First-principles data

We ran PET-MAD-S 1.6 (machine-learned potential) on a sheet of HfSSe and found that its mean in-plane Young's modulus of the sheet is 68.67 N/m.

When a 2D form of HfO2 is calculated with PET-OMat-S (machine-learned potential), the mean in-plane Young's modulus of the sheet is 158.9 N/m.

When a 2D form of CdBi2Se4 is calculated with revPBE+D3, the mean in-plane Young's modulus of the sheet is 85.54 N/m.

When a 2D form of BiSbSe3 is calculated with PBE+D3(BJ), the mean in-plane Young's modulus of the sheet is 67.14 N/m.

When a 2D form of Sc2SeTe2 is calculated with PBE, the mean in-plane Young's modulus of the sheet is 69.85 N/m.

We ran PBE on a 2D form of GeSSe and found that its mean in-plane Young's modulus of the sheet is 60.74 N/m.

We ran LDA on a 2D form of SrSnF2I2 and found that its mean in-plane Young's modulus of the sheet is 53.81 N/m.

We ran PET-OMat-S (machine-learned potential) on a 2D form of Cs2O and found that its mean in-plane Young's modulus of the sheet is 11.05 N/m.